* orthorhombic LuRhCo [Imma]: PET-OMat-S (machine-learned potential) energy of formation -0.55 eV per atom
* tetragonal RuPdGe [P4/nmm]: GGA-PBE energy of formation -0.11 eV per atom
* trigonal VMoN$_2$ [P$\bar{3}$m1]: MACE-MPA-0 (machine-learned potential) energy of formation -0.65 eV per atom
* orthorhombic CaMgF$_4$ [Pmn2$_1$]: GGA-PBEsol (remark: doubtful: it includes the strain energy of another functional's geometry) energy of formation -3.63 eV per atom
* rhombohedral TaSSe [R3m]: PBE+D3(BJ) energy of formation -0.99 eV per atom
* tetragonal CaRu$_2$P$_2$ [I4/mmm]: PBE+D2 (remark: doubtful: it includes the strain energy of another functional's geometry) energy of formation -1.00 eV per atom
* hexagonal Li$_9$Sn$_4$ [P6$_3$/mmc]: r²SCAN (remark: doubtful: it includes the strain energy of another functional's geometry) energy of formation -0.40 eV per atom
* monoclinic ordered InP$_{0.25}$Sb$_{0.75}$ [Cm]: GGA-PBEsol energy of formation -0.08 eV per atom
* trigonal In$_2$AuSb$_3$ [P$\bar{3}$m1]: GGA-PBEsol energy of formation -0.03 eV per atom
* Sc3YGaN5 [Cm]: GGA-PBEsol energy of formation -1.60 eV per atom
* cubic perovskite PbHfO$_3$, Pmmm initial structure: AM05 (remark: doubtful: it includes the strain energy of another functional's geometry) energy of formation -2.49 eV per atom
* tetragonal Cs$_2$PbSnCl$_6$ [P4/mmm]: GGA-PBEsol (remark: doubtful: it includes the strain energy of another functional's geometry) energy of formation -1.51 eV per atom
* rhombohedral YSc$_2$GaN$_4$ [R3m], 30% unlike-species pairs, R3m ordering: SevenNet-l3i5 (machine-learned potential) energy of formation -1.37 eV per atom
* trigonal Cu$_2$AuIn$_2$ [P3m1]: GGA-PBEsol energy of formation -0.09 eV per atom
* hexagonal Pd$_2$Ge [P6$_3$/mmc]: GGA-PBE energy of formation -0.39 eV per atom
* monoclinic Na$_3$GaO$_3$ [C2/m]: GGA-PBEsol energy of formation -1.67 eV per atom
* tetragonal Rb$_3$HI$_2$ [P4/mmm]: PET-OMat-S+D3(BJ) (machine-learned potential) energy of formation -1.13 eV per atom
* AgMnRhF6 [P42nm]: PBE+U energy of formation -2.09 eV per atom
* tetragonal Ga$_3$P$_2$As [I$\bar{4}$m2]: revPBE energy of formation -0.39 eV per atom
* Ag3In [Cm]: GGA-PBEsol energy of formation 0.00 eV per atom
* AuGaCl4 [C2/m]: LDA (remark: doubtful: it includes the strain energy of another functional's geometry) energy of formation -0.76 eV per atom
* monoclinic CaCrF$_5$ [C2/c]: PBE+U energy of formation -3.58 eV per atom
* In3Ga2AlAs6 [C2]: AM05 (remark: doubtful: it includes the strain energy of another functional's geometry) energy of formation -0.27 eV per atom
* tetragonal TiWCo$_2$ [P4/mmm]: PET-OMat-S (machine-learned potential) energy of formation -0.12 eV per atom